compound, space group, functional, incompressibility [GPa]
Al2La2ZnMg, Immm, r²SCAN, 47